First-principles data

Crystal	System	Method	Remark	Core-level Ge 3d5/2 binding energy (from the vacuum level of the adsorbate-free surface, calibrated to one measured line) [eV]	Core-level Ge 3d5/2 binding-energy shift (relative to the substrate's own line) [eV]
bare Ge(100) in the p(2×2) buckled-dimer reconstruction	surface Ge atom (bonded to 3 Ge, and to S of the adsorbate; 0.6 Å below the adsorbate-free surface's top heavy atom) beside intact adsorbed BuSH, adsorbate coverage of 0.78 per nm²	PBEsol ΔSCF on r2SCAN+rVV10 geometries	its lab check passed, but had no case like this; a 3p hole stands in for the 3d one	34.12	0.29